{"formula": "Na3Ni2SbO6", "sg": "C2/m", "xc": "r2SCAN+U", "average volume per atom [Å3/atom]": 10.8}
{"formula": "MnPd3Ge2", "sg": "Pnma", "case": "(012) surface", "xc": "DFT-r2SCAN", "surface formation energy [J m-2]": 1.23}